First-principles data

1. gaseous CFBr, name: bromofluoromethylene: G0W0@ωB97X-D3(BJ)//ωB97X-D3(BJ) (remark: not checked against measurements) EB of occupied level 6 (numbered from the HOMO, degenerate levels grouped) 22.4 eV, EB of occupied level 7 (numbered from the HOMO, degenerate levels grouped) 25.9 eV, EB of occupied level 8 (numbered from the HOMO, degenerate levels grouped) 40.3 eV
2. gaseous GeBr4, name: germanium tetrabromide: G0W0@ωB97X-D3(BJ)//ωB97X-D3(BJ) (remark: not checked against measurements) EB of occupied level 6 (numbered from the HOMO, degenerate levels grouped) 24.6 eV, EB of occupied level 7 (numbered from the HOMO, degenerate levels grouped) 25.7 eV